{"formula": "amorphous form of InGaZnO₄", "case": "O atom (bonded to 3 Ga; 2.86 Å from the defect) at interstitial H (charge +1; as a hydroxyl; nearest metals Ga at 2.4 Å, Ga at 2.7 Å, Zn at 2.7 Å, Ga at 2.8 Å and Ga at 3.2 Å)", "xc": "HSE06 on r²SCAN geometries", "remark": "such values missed their lab check; a learned potential made the glass; includes a lasting rearrangement of the glass", "¹⁷O quadrupolar coupling constant C_Q [MHz]": 5.53}
{"formula": "amorphous multicomponent oxide with In, Ga and Zn cations in a mole ratio of 1:1:2", "case": "O atom (bonded to 2 In and 2 Zn at 1.95 to 2.37 Å), quenched, defect-free, sample ID 4", "xc": "LAK on r²SCAN geometries", "remark": "such values missed their lab check; a learned potential made the glass; the sign means little, as η is near 1", "¹⁷O quadrupolar coupling constant C_Q [MHz]": -1.84}
{"formula": "amorphous multicomponent oxide with In, Ga and Zn cations in a mole ratio of 5:1:3", "case": "O atom (bonded to 2 In and 1 Zn; 3.32 Å from the defect) at an O vacancy (charge +2; the missing O was bonded to 1 Ga and 2 Zn; nearest metals Zn at 2.4 Å, Ga at 2.5 Å, Zn at 2.7 Å, Zn at 3.0 Å and Zn at 3.4 Å)", "xc": "r²SCAN", "remark": "such values missed their lab check; a learned potential made the glass; includes a lasting rearrangement of the glass", "¹⁷O quadrupolar coupling constant C_Q [MHz]": 5.53, "asymmetry parameter η of the electric field gradient tensor": 0.51}
{"formula": "amorphous In-Zn oxide (In:Zn = 1:1)", "case": "O atom (bonded to 1 In and 3 Zn; 3.68 Å from the defect) at interstitial H (charge -1; as a hydroxyl; nearest metals Zn at 2.0 Å, In at 2.4 Å, In at 2.7 Å, In at 2.7 Å and In at 3.0 Å)", "xc": "r²SCAN", "remark": "such values missed their lab check; a learned potential made the glass; metals trap two of the electrons, and in HSE06 such forms are almost never as stable as charge +1", "¹⁷O quadrupolar coupling constant C_Q [MHz]": 2.39, "asymmetry parameter η of the electric field gradient tensor": 0.44}
{"formula": "amorphous form of Ga₂O₃", "case": "O atom (bonded to 3 Ga; 2.98 Å from the defect) at an O vacancy (charge 0; the missing O was bonded to 4 Ga; nearest metals Ga at 1.5 Å, Ga at 1.8 Å, Ga at 2.3 Å, Ga at 2.3 Å and Ga at 3.4 Å)", "xc": "HSE06 on r²SCAN geometries", "remark": "such values missed their lab check; a learned potential made the glass", "¹⁷O quadrupolar coupling constant C_Q [MHz]": 5.69}
{"formula": "In-Ga-O in the amorphous phase (In:Ga at. ratio 3:1)", "case": "O atom (bonded to 3 In; 2.32 Å from the defect) at interstitial H (charge +1; as a hydroxyl; nearest metals In at 2.8 Å, Ga at 2.9 Å, In at 2.9 Å, In at 3.1 Å and In at 3.1 Å)", "xc": "LAK on r²SCAN geometries", "remark": "such values missed their lab check; a learned potential made the glass; includes a lasting rearrangement of the glass", "¹⁷O quadrupolar coupling constant C_Q [MHz]": 4.63}